First-principles data

With RPBE ΔSCF on r²SCAN+rVV10 geometries, we obtain for a surface Ru atom (bonded to 9 Ru, and to F of the adsorbate; level with the adsorbate-free surface's top heavy atom; one of 7 alike) beside the adsorbed product of the step WF6 → WF5* + F* on bare Ru(0001) (coverage 0.99 per nm²) (remark: its lab check passed, but had no case like this; the product may have lower forms) a Ru 3d5/2 BE (vs. E$_F$, one-point calibration to experiment) of 279.76 eV and a Ru 3d5/2 core-level shift with respect to the substrate line of -0.23 eV. With r²SCAN ΔSCF on r²SCAN+rVV10 geometries, we obtain for a surface Ru atom (bonded to 6 Al and 4 Ru, and to Si of the adsorbate; level with the adsorbate-free surface's top heavy atom) beside reacted SiI4 (split into ISi (on Ru) and 3 × I (on Ru)) on bare (110) face of RuAl (adsorption density 1.00 nm⁻²) (remark: its lab check passed, but had no case like this; its calibration, in a metal, may not carry over; other products may be lower) a Ru 3d5/2 BE (vs. E$_F$, one-point calibration to experiment) of 278.83 eV.